DFT results

Calculations on a loss peak (mostly the Si-H stretch of SiH bonded to three Si) in the infrared difference spectrum (after less before, reacting groups only, field normal to the surface, 20 cm-1 line width) of the step SiHCl3(g) → SiCl3* + H* (at two bonded surface atoms (bare Si and bare Si)) on otherwise hydrogen-terminated Si(110) surface (slab model with a cell area of 1.3 nm²) with r2SCAN+rVV10 (remark: the product may have lower forms) yield a harmonic wavenumber of 2141 cm-1.